Simulation summary

[r²SCAN + spin-orbit coupling] Zr2MnFe [P4/mmm]: magnetocrystalline anisotropy constant = 0.59 MJ/m³, MAE = 0.13 meV per magnetic atom, anisotropy field = 2.6 T, dimensionless magnetic hardness (κ) = 1.51, theoretical (BH)_max = 65 kJ/m³, spin magnetization = 0.57 T
[r2SCAN meta-GGA] Fr(O₂)₄ [Immm]: average partial charge on francium by Bader partitioning = 0.97 e, average partial charge on oxygen by Bader partitioning = -0.12 e
[r2SCAN meta-GGA] EuPdPt [Imma]: reflectance at 450 nm = 54 %, reflectance at 550 nm = 59 %, reflectance at 633 nm = 58 %, reflectance at 650 nm = 58 %
[r²SCAN+rVV10] Ba₂PtSb₂ [C2/m]: nearest-neighbour bond length d(Pt–Sb) = 2.62 Å, nearest-neighbour bond length d(Ba–Pt) = 3.45 Å, nearest-neighbour bond length d(Ba–Sb) = 3.51 Å
[r2SCAN meta-GGA] LaYBiO2 [I4mm]: La 5d partial density of states at the Fermi level per eV per La atom = 0.062, La 4f partial density of states at the Fermi level per eV per La atom = 0.020, Y 4d partial density of states at the Fermi level per eV per Y atom = 0.058, Bi 6s partial density of states at the Fermi level per eV per Bi atom = 0.013, Bi 6p partial density of states at the Fermi level per eV per Bi atom = 0.49, O 2p partial density of states at the Fermi level per eV per O atom = 0.011
[r2SCAN meta-GGA] PrMnGe [P4/nmm]: average partial charge on praseodymium by Bader partitioning = 1.19 e, average partial charge on manganese by Bader partitioning = 0.43 e, average partial charge on germanium by Bader partitioning = -1.62 e
[r²SCAN+rVV10 shifted to the HSE06 gap] C₁₀H₁₆N₁₀S₂Zn [C2/c]: b-axis refractive index at 589 nm = 1.58, n (E ∥ a, λ = 589 nm) = 1.64, refractive index along c* at a wavelength of 589 nm = 1.89
[r2SCAN meta-GGA] NaSr₂IrO₆ [P2₁/c]: average partial charge on sodium by Bader partitioning = 0.87 e, average partial charge on strontium by Bader partitioning = 1.64 e, average partial charge on iridium by Bader partitioning = 2.42 e, average partial charge on oxygen by Bader partitioning = -1.10 e
[r²SCAN+rVV10] NbPd₂Te₃ [P2₁/m]: ρ × λ (worst axis) = 117 ×10⁻¹⁶ Ω m²
[r2SCAN meta-GGA] RbLiZnS₂ [I4̄m2]: energy separation between the two highest valence bands = 0.00 eV
[r2SCAN meta-GGA] RhIrZnIn [F4̄3m]: ε′(633 nm) = 0.03, ε2 at 633 nm = 18
[r2SCAN meta-GGA] Mg₂WPd₉ [P4/mmm]: G = 66.1 GPa, modulus of elasticity = 175 GPa, lateral contraction ratio ν = 0.32, calculated density = 10.9 g/cm3, modulus of hydrostatic compression = 163 GPa, universal elastic anisotropy (AU) = 1.0
[r²SCAN+rVV10 shifted to the HSE06 gap] lucabindiite (KAs₄O₆Cl): long-wavelength refractive index = 1.89, high-frequency dielectric constant = 3.58, index of refraction at 589 nm = 1.94, birefringence in the long-wavelength limit = 0.137, optical birefringence at 589 nm = 0.153, Abbe value = 28
[r2SCAN meta-GGA] TiMn₃ [C2/m]: calculated electronic band gap = 0.00 eV
[r2SCAN meta-GGA] Mn₂IrSi [F4̄3m]: largest sphere-integrated spin magnetic moment = 3.52 Bohr magnetons
[r2SCAN meta-GGA] Rb₂KInH₆ [Fm3̄m]: 5p-projected electron count per In site in the occupied bands = 2.1, occupied In 5p band center relative to the valence band maximum = -2.45 eV, 1s-projected electron count per H site in the occupied bands = 1.4, occupied H 1s band center relative to the valence band maximum = -1.63 eV